LDA predicts that Hf1 S1 Se1 in P3m1, no. 156 ((0001) plane strained biaxially by +0.5%) has a minimum optical phonon frequency ω_min at the Γ point (imaginary modes negative) of 110.2 1/cm.
PBE predicts that AgCd2FeTe4 in Cm (+3% biaxial strain in the (001) plane) has a magnetization M of 0.51 Bohr magnetons per atom.
HSEsol gives a sheet of ZrSSe a theoretical direct band gap of 1.996 eV.
PET-OMat-S (machine-learned potential) gives C1 Cr2 N1 Nb2 in P4mm, no. 99 (under uniaxial strain of -1.5% in the [100] direction) an atomic volume of 11.5 Å^3/atom.
HSE06@PBE gives tungsten disulfide in P6_3/mmc, no. 194 (cell parameters taken from WSe2) a theoretical band gap Eg of 1.18 eV. As measured, WS2 (P63/mmc) has a band gap of 1.3 eV (single crystal, p-type).
GFN1-xTB (tight binding) gives ordered In0.75Ga0.25P0.75As0.25 in R3m, no. 160 ((0001) plane strained biaxially by -2%) a strain energy per atom of 7.561 meV per atom and a mean in-plane normal stress in the tension-positive convention of -2.398 GPa.
PBE predicts that C2 Si1 W1 in P6_3mc, no. 186 has an atomic volume of 11.8 Å^3/atom.
PBE gives a free-standing 2D crystal of S1 Se1 Sn1 (remark: doubtful) a CBM depth below vacuum of 5.45 eV.